DFT results

When an S vacancy near the interface of an amorphous Al2O3 layer on a MoS2 monolayer (distance 1.5 Å from interface 1 into the MoS2 monolayer, site bonded to 3 Mo atoms) is calculated with r2SCAN+rVV10 (remark: one site in one model; a broken-symmetry spin state; the same calculation in HSE06 missed its lab check), the (0/-1) charge transition level above the VBM of monolayer MoS2 is 1.27 eV.